Within PBEsol, an Cu monomer at an A step, the kind with square microfacets, on Cu(111) is found to have an E(step foot) − E(terrace) of -0.658 eV.
Mo/Rh(100), single adatom at a close-packed step was studied in r2SCAN+rVV10 (remark: the program warned about an electronic state; the slab's magnetism may be an artefact), where its E(step foot) − E(terrace) equals -0.347 eV.
Within RPBE, a single Ir adatom at an A step (with a square microfacet), with Zn in every second site of its edge, of Ir(111) (remark: the adatom is metastable, as it's lower once it enters or rearranges the surface; the added element's arrangement is assumed) is found to have an E(step foot) − E(terrace) of -1.208 eV.